Computed values

formula & system & functional & remark & result \\
\hline
SiO₂/Si₀.₇₅Ge₀.₂₅(001) stack with the Si₀.₇₅Ge₀.₂₅ coherently strained to silicon & Ge vacancy (charge 0; 2.1 Å into the Si0.75Ge0.25 from the interface; nearest its centre are Si at 0.8 Å, Si at 2.1 Å and O at 2.2 Å) in a stack & PBEsol on HSE06 geometries & atoms' shifts narrowly missed their lab check; one small model of the interface; the alloy is an ordered stand-in & initial-state contribution to the defect-induced Si 2p binding-energy shift of an atom 3.3 Å from the defect's center 0.10 eV; initial-state Si 2p core-electron binding energy shift (ΔCEBE) induced by the defect on one atom lying 3.7 Å from its centre, the 3rd of 3 classes at that radius from highest to lowest value -0.06 eV; defect-induced initial-state Si 2p binding-energy shift for one atom 3.7 Å from the defect center (2nd highest value among 3 site types at that distance) 0.04 eV; initial-state Si 2p BE shift due to the defect for the atom with the highest of 3 distinct values 3.7 Å from its center 0.32 eV; initial-state contribution to the defect-induced Si 2p binding-energy shift of an atom 3.8 Å from the defect's center 0.56 eV; defect-induced Si 2p XPS binding energy shift in the initial-state approximation for the one atom of the lower-valued of 2 types located 3.9 Å from the center of the defect -0.27 eV \\
model 3 of SiO₂ on polar 4H-SiC surfaces & interstitial H (charge +1; 4.5 Å into the 4H-SiC from the interface at the Si face (0001) of 4H-SiC; nearest its centre are H at 0.0 Å, C at 1.1 Å and Si at 1.8 Å) in a stack & PBEsol on HSE06 geometries & atoms' shifts narrowly missed their lab check; one small model of the interface & initial-state contribution to the defect-induced Si 2p binding-energy shift of an atom 2.5 Å from the defect's center 0.48 eV; initial-state contribution to the defect-induced C 1s binding-energy shift of an atom 2.5 Å from the defect's center 0.47 eV; initial-state contribution to the defect-induced C 1s binding-energy shift of an atom 2.6 Å from the defect's center 0.55 eV; initial-state contribution to the defect-induced Si 2p binding-energy shift of an atom 2.8 Å from the defect's center 0.43 eV; initial-state contribution to the defect-induced Si 2p binding-energy shift of an atom 2.9 Å from the defect's center 0.42 eV; initial-state contribution to the defect-induced Si 2p binding-energy shift of an atom 3.0 Å from the defect's center 0.96 eV \\
HfO2/SiO2 on Si0.75Ge0.25(001) strained to Si & C on Si's site with added H (charge 0; spin moment 1 μB; 3.1 Å into the Si0.75Ge0.25 from the Si0.75Ge0.25/SiO2 interface at the channel's upper face; nearest its centre are C at 0.6 Å, H at 0.6 Å and Si at 2.1 Å) in a stack & PBEsol on HSE06 geometries & atoms' shifts narrowly missed their lab check; one small model of the interface; the alloy is an ordered stand-in & defect-induced Si 2p core-level binding energy shift (initial-state approximation, mean of 2 atoms at 3.9 Å from the defect centre, lower-valued of 2 groups there) -0.03 eV; initial-state Si 2p core-level shift (CLS) in binding energy due to the defect for a single atom at 3.9 Å from its centre (higher in value of 2 inequivalent sites there) 0.10 eV; defect-induced initial-state Si 2p binding-energy shift averaged over 3 atoms 4.0 Å from the defect center -0.08 eV; initial-state contribution to the defect-induced Si 2p binding-energy shift of an atom 4.2 Å from the defect's center -0.03 eV; initial-state contribution to the defect-induced Ge 2p binding-energy shift of an atom 4.3 Å from the defect's center 0.02 eV \\
SiO₂ on (110) silicon & interstitial H (charge -1; 2.6 Å into the Si from the interface; nearest its centre are H at 0.0 Å, Si at 1.7 Å and Si at 2.4 Å) in a stack & PBEsol on HSE06 geometries & atoms' shifts narrowly missed their lab check; one small model of the interface & initial-state contribution to the defect-induced Si 2p binding-energy shift of an atom 4.2 Å from the defect's center -0.36 eV; initial-state contribution to the defect-induced Si 2p binding-energy shift of an atom 4.3 Å from the defect's center -0.38 eV; initial-state contribution to the defect-induced Si 2p binding-energy shift of an atom 4.4 Å from the defect's center -0.31 eV \\
ZrO2/SiO2 on Si(001) & interstitial H (charge -1; 7.4 Å into the Si from the Si/SiO2 interface at the channel's lower face; nearest its centre are H at 0.0 Å, Si at 1.7 Å and Si at 2.4 Å) in a stack & PBEsol on HSE06 geometries & atoms' shifts narrowly missed their lab check; one small model of the interface & initial-state contribution to the defect-induced Si 2p binding-energy shift of an atom 1.7 Å from the defect's center -0.40 eV; initial-state contribution to the defect-induced Si 2p binding-energy shift of an atom 2.4 Å from the defect's center -0.31 eV; defect-induced initial-state Si 2p binding-energy shift averaged over 2 atoms 2.5 Å from the defect center -0.27 eV; initial-state contribution to the defect-induced Si 2p binding-energy shift of an atom 2.6 Å from the defect's center -0.40 eV; defect-induced initial-state Si 2p binding-energy shift averaged over 2 atoms 2.7 Å from the defect center -0.34 eV; initial-state contribution to the defect-induced Si 2p binding-energy shift of an atom 2.8 Å from the defect's center -0.22 eV \\
Si₄O₅N₂ on (001) silicon & interstitial H (charge +1; 1.3 Å into the Si from the interface; nearest its centre are H at 0.0 Å, Si at 1.6 Å and Si at 1.6 Å) in a stack & PBEsol on HSE06 geometries & atoms' shifts narrowly missed their lab check; one small model of the interface & initial-state Si 2p core-level shift (CLS) in binding energy due to the defect for a single atom at 3.3 Å from its centre (higher in value of 2 inequivalent sites there) 0.49 eV; initial-state contribution to the defect-induced Si 2p binding-energy shift of an atom 3.4 Å from the defect's center 0.46 eV; initial-state contribution to the defect-induced Si 2p binding-energy shift of an atom 3.7 Å from the defect's center 0.46 eV; defect-induced O 1s XPS binding energy shift in the initial-state approximation for the one atom of the lower-valued of 2 types located 4.0 Å from the center of the defect 0.27 eV; initial-state O 1s core-level shift (CLS) in binding energy due to the defect for a single atom at 4.0 Å from its centre (higher in value of 2 inequivalent sites there) 0.37 eV; initial-state contribution to the defect-induced Si 2p binding-energy shift of an atom 4.0 Å from the defect's center 0.37 eV \\
amorphous Al₂O₃ on an amorphous SiO₂ substrate & O vacancy (charge +2; 4.8 Å into the amorphous SiO2 from the interface; nearest its centre are O at 2.5 Å, O at 2.6 Å and Si at 2.6 Å) in a stack & PBEsol on HSE06 geometries & atoms' shifts narrowly missed their lab check; one small model of the interface; atoms move off their sites & defect-induced initial-state Si 2p binding-energy shift for one atom 3.9 Å from the defect center (2nd highest value among 3 site types at that distance) 1.00 eV; initial-state Si 2p BE shift due to the defect for the atom with the highest of 3 distinct values 3.9 Å from its center 1.39 eV; defect-induced initial-state O 1s binding-energy shift averaged over 2 atoms 3.9 Å from the defect center 0.90 eV; initial-state contribution to the defect-induced Si 2p binding-energy shift of an atom 4.0 Å from the defect's center 0.93 eV \\
(001)-oriented monoclinic HfO₂ on amorphous SiO₂ & O vacancy (charge +1; spin moment 1 μB; 0.8 Å into the monoclinic HfO2 from the interface; nearest its centre are Hf at 1.9 Å, Hf at 2.2 Å and O at 2.4 Å) in a stack & PBEsol on HSE06 geometries & atoms' shifts narrowly missed their lab check; one small model of the interface & initial-state contribution to the defect-induced Si 2p binding-energy shift of an atom 3.7 Å from the defect's center 0.32 eV; initial-state contribution to the defect-induced O 1s binding-energy shift of an atom 3.8 Å from the defect's center 0.24 eV; initial-state contribution to the defect-induced Hf 4f binding-energy shift of an atom 3.8 Å from the defect's center 0.30 eV \\
La-doped HfO₂/SiO₂ gate stack on Si(001) & Si dangling bond (backed by two Si and one O) with added F (charge 0; 0.2 Å into the amorphous SiO2 from the Si/SiO2 interface at the channel's lower face; nearest its centre are F at 0.8 Å, Si at 0.8 Å and O at 2.0 Å) in a stack & PBEsol on HSE06 geometries & atoms' shifts narrowly missed their lab check; one small model of the interface & initial-state contribution to the defect-induced Si 2p binding-energy shift of an atom 3.9 Å from the defect's center 0.03 eV; initial-state contribution to the defect-induced O 1s binding-energy shift of an atom 4.0 Å from the defect's center -0.06 eV; defect-induced initial-state Si 2p binding-energy shift averaged over 3 atoms 4.2 Å from the defect center 0.02 eV; initial-state contribution to the defect-induced Si 2p binding-energy shift of an atom 4.3 Å from the defect's center 0.03 eV; defect-induced O 1s XPS binding energy shift in the initial-state approximation for the one atom of the lower-valued of 2 types located 4.3 Å from the center of the defect -0.04 eV; initial-state O 1s core-level shift (CLS) in binding energy due to the defect for a single atom at 4.3 Å from its centre (higher in value of 2 inequivalent sites there) 0.03 eV \\
SiO2 on Si3N4 & Si dangling bond (backed by three N) with Al in place of the Si (charge +2; 1.4 Å into the amorphous Si3N4 from the interface; nearest its centre are Al at 0.0 Å, N at 1.8 Å and N at 1.9 Å) in a stack & PBEsol on HSE06 geometries & atoms' shifts narrowly missed their lab check; one small model of the interface; atoms move off their sites & initial-state contribution to the defect-induced Si 2p binding-energy shift of an atom 2.9 Å from the defect's center 1.54 eV; initial-state contribution to the defect-induced O 1s binding-energy shift of an atom 3.2 Å from the defect's center 1.11 eV; initial-state Si 2p binding-energy shift caused by the defect (one atom 3.3 Å from the defect's centre, the 4th highest in value of 4 sorts there) 0.66 eV; Si 2p initial-state CLS induced by the defect, mean over 2 atoms at a distance of 3.3 Å from the defect centre, 3rd highest in value among 4 atom classes at that distance 1.40 eV; defect-induced initial-state Si 2p binding-energy shift for one atom 3.3 Å from the defect center (2nd highest value among 4 site types at that distance) 1.47 eV; initial-state Si 2p BE shift due to the defect for the atom with the highest of 4 distinct values 3.3 Å from its center 1.53 eV \\
Si₃N₄ on polar GaN surfaces & N vacancy (charge 0; spin moment 1 μB; 3.4 Å into the amorphous Si3N4 from the interface at the Ga face (0001) of GaN; nearest its centre are Si at 1.5 Å, Si at 1.7 Å and Si at 1.8 Å) in a stack & PBEsol on HSE06 geometries & atoms' shifts narrowly missed their lab check; one small model of the interface & initial-state contribution to the defect-induced Si 2p binding-energy shift of an atom 1.5 Å from the defect's center 0.46 eV; initial-state contribution to the defect-induced Si 2p binding-energy shift of an atom 1.7 Å from the defect's center -0.09 eV; initial-state contribution to the defect-induced Si 2p binding-energy shift of an atom 1.8 Å from the defect's center -0.09 eV; initial-state contribution to the defect-induced N 1s binding-energy shift of an atom 2.6 Å from the defect's center 0.36 eV; initial-state contribution to the defect-induced N 1s binding-energy shift of an atom 2.7 Å from the defect's center 0.09 eV; defect-induced N 1s core-level binding energy shift (initial-state approximation, mean of 3 atoms at 2.8 Å from the defect centre, lower-valued of 2 groups there) 0.08 eV \\